Compound  Space group  Case  Theory  Result
Ba$_4$Li$_2$Si$_4$O$_{12}$Te  I$\bar{4}$2m  -  r²SCAN  net spin moment 0.00 Bohr magnetons per atom
ScRu2Si2  I4/mmm  (001) surface  RPBE  DFT-RPBE adsorption energy E$_{ads}$ of H -0.15 eV
thallium lead cadmium bromide (TlPbCdBr$_5$)  P2$_1$/c  -  HSE  calculated minimum direct band gap 3.09 eV
SrBi4S7  Cm  -  the study of doping limits (r2SCAN+rVV10, against HSE06's band edges)  n-type dopability limit below the conduction-band minimum (CBM) 0.28 eV; p-type Fermi level limit above E$_v$ 0.96 eV